DFT results

crystal; symmetry; system; method; remark; result
HfO2; Pca2_1; vacant O site adjacent to Si on the Hf site, charge -1, spin 1/2, on the O site with 3 Hf at a mean 2.10 Å, about C1 symmetry, nucleus: O with 1 Si at 1.74 Å and 2 Hf at 2.07 to 2.20 Å, 1.74 Å from the atom with the most spin; PBEsol on HSE06 geometries; the electron may be partly the host's own; "isotropic hyperfine interaction with the oxygen-17 nucleus -3.87 MHz; anisotropic part b of the ¹⁷O hyperfine interaction (A∥ = a_iso + 2b) -4.14 MHz; CQ(¹⁷O) -3.35 MHz; Voronoi atomic spin population ρ 0.040 electrons"
bixbyite In2O3; Ia-3; vacant In site adjacent to Mo on the In site, charge +1, spin 1/2, on the In site with 6 O at a mean 2.18 Å and the In site with 6 O at a mean 2.19 Å, about C1 symmetry, nucleus: O with 3 In at 2.16 to 2.30 Å, with the most spin; PBEsol on HSE06 geometries; this charge is never the stable one; "isotropic hyperfine interaction with the oxygen-17 nucleus -20.9 MHz; anisotropic part b of the ¹⁷O hyperfine interaction (A∥ = a_iso + 2b) -89.8 MHz; CQ(¹⁷O) -8.46 MHz; Voronoi atomic spin population ρ 0.626 electrons"
α-Al2O3; -; La on the Al site adjacent to C on the O site, charge +1, spin 1/2, about C1 symmetry, nucleus: O with 3 Al at 1.82 to 2.14 Å, 2.35 Å from the atom with the most spin; DFT-HSE06; this charge is never the stable one; "isotropic hyperfine interaction with the oxygen-17 nucleus -88.7 MHz; anisotropic part b of the ¹⁷O hyperfine interaction (A∥ = a_iso + 2b) -20.9 MHz; CQ(¹⁷O) 2.50 MHz; quadrupole asymmetry parameter 0.54; Voronoi atomic spin population ρ 0.126 electrons; PAW-sphere s spin population of the atom 0.011 electrons"
hexagonal La2O3; P-3m1; Al on La's site next to Y on La's site, charge -1, spin 1/2, about Cs symmetry, nucleus: O with 1 Y at 2.20 Å and 3 La at 2.34 to 2.43 Å, 2.2 Å from the atom with the most spin, mean of 2 alike; DD-PBE0 on HSE06 geometries; -; "isotropic hyperfine interaction with the oxygen-17 nucleus -3.37 MHz; anisotropic part b of the ¹⁷O hyperfine interaction (A∥ = a_iso + 2b) -4.32 MHz; CQ(¹⁷O) 0.79 MHz; Voronoi atomic spin population ρ 0.072 electrons"